compound; symmetry; theory; remark; ΔE_mix vs. Cm Mo3S4SeTe and Cm Re3S4SeTe [meV/atom]
Re2MoS4SeTe; Cm; DFT-LDA; doubtful: it includes the strain energy of another functional's geometry; -27.07